hybrid DFT (HSE06) predicts that germanium oxide (GeO2) (No. 119) has a total magnetic moment per atom of 0.00 μB per atom.

DFT (r2SCAN) predicts that KCu4(PO4)3 (No. 2) has a theoretical band gap Eg of 1.33 eV.

hybrid DFT (HSE06) predicts that palladium dibromide (PdBr2) (No. 12) has a theoretical band gap Eg of 1.68 eV.

r²SCAN+U gives BiNiReO6 (No. 149) a calculated density of 8.05 g/cm3 and an energy relative to the most stable decomposition products of 74 meV/atom.

DFT (r2SCAN) predicts that LiTiCu2 (Fm-3m) has an enthalpy of formation of 0.04 eV atom⁻¹.

DFT (r2SCAN) predicts that Sr3(CN2)NCl (No. 156) has a calculated density of 3.58 g/cm3, an energy relative to the most stable decomposition products of 68 meV/atom and an E_coh per atom of 4.85 eV atom⁻¹.

the Hubbard-I limit (on PBEsol, with multiplets scaled as the lanthanides' are) gives Cm2Mn2Ga (No. 71) a f-ion valence in the Hubbard-I approximation of 3 and a Hubbard-I charge-transfer energy ΔCT (filled bands → f shell) of 3.9 eV.

hybrid DFT (HSE06) gives Cs2GeSi (P-42m) a theoretical direct band gap of 0.84 eV.